{"compound": "α-cristobalite SiO2(101) with 4.9 single silanols per nm²", "system": "band of the bend of OH bonded to Si (the highest in wavenumber of 3 such; one mode per cell) at the reacting site before the step Zr-O-H* + HfCl4 → Zr-O-HfCl3* + HCl (earlier: ZrCl4 binds at O-H and loses Cl as HCl, then H2O replaces the grafted group's Cl with OH, releasing HCl (three times)), 1.6 nm² cell", "method": "r2SCAN+rVV10", "remark": "not checked against measurements", "infrared intensity (per cell, field normal to the surface) [km/mol]": 38}
{"compound": "clean (0001) surface of ruthenium", "system": "band of the rock of CH3 bonded to three Ru (the lower in wavenumber of 2 such; one mode per cell) at the reacting site after the step InMe3 → InMe2* + Me*, 1.0 nm² supercell", "method": "GGA-PBEsol", "remark": "not checked against measurements; the product may have lower forms", "infrared intensity (per cell, field normal to the surface) [km/mol]": 0.0}
{"compound": "β-Si3N4(10-10) with 4.5 NH2 and 4.5 NH per nm²", "system": "band of the free N-H stretch of hydrogen-bonded NH2 bonded to Hf and Si (one mode per cell) at the reacting site after the step N-H* + Hf(NMe2)4 → N-Hf(NMe2)3* + HNMe2, 1.3 nm² cell", "method": "rev-vdW-DF2", "remark": "not checked against measurements; the product may have lower forms", "infrared intensity (per cell, field normal to the surface) [km/mol]": 0.6}
{"compound": "hydroxylated m-HfO2(-111) with 2.3 terminal and 2.3 bridging OH groups per nm²", "system": "band of the antisymmetric Mo-Cl stretch of Cl bonded to Hf and Mo (one mode per cell) at the reacting site after the step O-H* + MoOCl4 → O-MoOCl3* + HCl, 1.3 nm² supercell", "method": "GGA-PBEsol", "remark": "not checked against measurements; other bonds also changed, which the equation doesn't show; the product may have lower forms; less sure, as it couples to atoms that were held", "infrared intensity (per cell, field normal to the surface) [km/mol]": 0.9}
{"compound": "InGaZnO4 (amorphous, surface OH: 6.9 nm⁻²)", "system": "band of the Al-O stretch of O bonded to Al and two Zn (one mode per cell) at the reacting site after the step O-H* + O-AlCl2* → (O)2AlCl* + HCl (earlier: AlCl3 monomer binds at O-H and loses Cl as HCl), 1.2 nm² supercell", "method": "GGA-PBEsol", "remark": "not checked against measurements; one small patch, and a learned potential made the glass; other bonds also changed, which the equation doesn't show; the product may have lower forms; rough, from few k-points", "infrared intensity (per cell, summed over both in-plane directions) [km/mol]": 290}
{"compound": "OH-terminated α-Al2O3(0001) with 15.3 bridging OH nm⁻²", "system": "band of the umbrella of CH3 bonded to C (one mode per cell) at the reacting site after the step O-H* + Si(nPr)Cl3 → O-Si(nPr)Cl2* + HCl, 1.4 nm² supercell", "method": "GGA-PBEsol", "remark": "not checked against measurements; the product may have lower forms; rough, from few k-points", "infrared intensity (per cell, summed over both in-plane directions) [km/mol]": 3.9}
{"compound": "Ge(110) with adsorbed H covering the rest of the surface", "system": "band of the bend of SiH bonded to Ge (one mode per cell) at the reacting site after the step SiH3* → SiH* + H2(g) (at two bonded surface atoms (Ge-SiH3 and Ge-H)), 1.4 nm² supercell", "method": "r2SCAN+rVV10", "remark": "not checked against measurements; the product may have lower forms", "infrared intensity (per cell, field normal to the surface) [km/mol]": 0.2}
{"compound": "clean (110) surface of molybdenum", "system": "band of the Mo-O stretch of O bonded to C and three Mo (mixed with the skeletal bend at Mo bonded to 10 Mo and O; the lower in wavenumber of 2 such; one mode per cell) at the reacting site before the step OMe* → O* + CH3* (earlier: OMe is adsorbed alone), 1.1 nm² supercell", "method": "r2SCAN+rVV10", "remark": "not checked against measurements", "infrared intensity (per cell, field normal to the surface) [km/mol]": 0.1}
{"compound": "(2×1) Si(001) with H termination everywhere else", "system": "band of the antisymmetric deformation of SiH3 bonded to Ge (2 modes per cell) at the reacting site after the step SiH4(g) → SiH3* + H* (at the two atoms of one dimer (bare Si and bare Ge)), 2.4 nm² supercell", "method": "r2SCAN+rVV10", "remark": "not checked against measurements; the product may have lower forms", "infrared intensity (per cell, field normal to the surface) [km/mol]": 3.4}
{"compound": "clean (110) surface of copper", "system": "band of the antisymmetric C-H stretch of CH3 bonded to N (4 modes per cell) at the reacting site after the step SiMe3(NMe2) → SiMe3* + NMe2*, 1.1 nm² supercell", "method": "r2SCAN+rVV10", "remark": "not checked against measurements; the product may have lower forms", "infrared intensity (per cell, field normal to the surface) [km/mol]": 37}